Q: What does HSE06 on r2SCAN geometries give for an In atom (neighbours O at 2.07, 2.12, 2.16, 2.51 and 2.55 Å; nearest metal In at 3.14 Å; 2.01 Å from the defect) with the most spin in its sphere at an O vacancy (charge +1; the missing O was bonded to 3 In; nearest metals In at 1.9 Å, In at 2.0 Å, In at 2.6 Å, Ga at 2.9 Å and In at 3.1 Å) in amorphous InGaZnO4 of low density (5.53 g/cm³) (remark: a learned potential made the glass; this form is never the stable one in HSE06)?
A: The s-projected atomic spin population (PAW sphere) is 0.090 electrons, the p-projected spin density integrated over the atomic PAW sphere is 0.066 electrons and the d-projected spin population within the atomic PAW sphere is 0.006 electrons.

Q: What does HSE06 on r2SCAN geometries give for an In atom (neighbours O at 2.12, 2.14, 2.18, 2.21, 2.26 and 2.57 Å; nearest metal Ga at 3.22 Å; 5.01 Å from the defect) at an O vacancy holding one H (charge 0; as H on metal; the missing O was bonded to 2 In and 1 Ga; nearest metals In at 1.8 Å, Ga at 1.9 Å, In at 2.4 Å, Ga at 3.2 Å and Ga at 3.3 Å) in a-In-Ga-O (cation ratio In:Ga = 1:2) (remark: a learned potential made the glass; it may ionize in a larger cell; this form is never the stable one in HSE06)?
A: The s-projected atomic spin population (PAW sphere) is 0.002 electrons, the p-projected spin density integrated over the atomic PAW sphere is 0.000 electrons and the d-projected spin population within the atomic PAW sphere is 0.000 electrons.